DFT results

ordered GeTe0.5Se0.5 (Pm), (100) surface, top layer half a layer of Ge, then Se and, on the other side, top layer half a layer of Ge, then Te
functional: r2SCAN+rVV10
avg. surface energy γ_s: 0.56 J/m2
mean direction-averaged surface stress (tensile positive): 0.5 N/m

Zr5Pb3Se (P63/mcm), (10-10) surface, ending in Pb over Zr
functional: r2SCAN
workfunction: 4.32 eV

YPdPtSi2 (P4/nmm), (001) surface, top layer Si, then 2 Pd
functional: r2SCAN
workfunction: 4.60 eV

Sr2Bi2O2S3 (C2/m), V_S, site 4i at 0.37 0 0.29, in the growth that favours it most
functional: r2SCAN with HSE06 band edges
remark: further charges may be stable
midgap formation energy: 1.47 eV

Ga2SnO4 (Ama2), (100) surface, top layer O, then Ga, from the bulk band edges
functional: r2SCAN
ionization potential (IP): 6.58 eV

Ag2Pd(SO4)2 (P-1), (011) surface, top layer Ag, then O, from the bulk band edges
functional: HSE06
ionization potential (IP): 7.06 eV

KErO2 (R-3m), interstitial O, in the growth that favours it most
functional: r2SCAN with HSE06 band edges
midgap formation energy: 2.38 eV

AgPO3 (P2_1/c), Cl_O, site 4e at 0.12 0.49 0.67
functional: HSE06
(+/-) CTL above the VBM: 2.38 eV
(+/-) CTL below the CBM: 1.44 eV

orthorhombic LaInO3, In_La
functional: HSE06
(2+/0) CTL above the VBM: 0.48 eV
(2+/0) CTL below the CBM: 3.82 eV
(0/2-) CTL above the VBM: 3.51 eV
(0/2-) CTL below the CBM: 0.80 eV

rhombohedral AgBiSe2 (R-3m), V on Bi's site
functional: r2SCAN with HSE06 band edges
spectral width of the emission at room temperature (h⁺ capture, initial q = -1): 0.21 eV

BaZnO2 (P3_121), Mn_Zn
functional: r2SCAN with HSE06 band edges
number of unpaired electrons per defect of charge +3: 2
number of unpaired electrons per defect of charge +2: 3
number of unpaired electrons per defect of charge +1: 4
number of unpaired electrons per defect of charge 0: 5

OsOCl2 (Immm)
functional: HSE06
calculated 1L band gap: 1.96 eV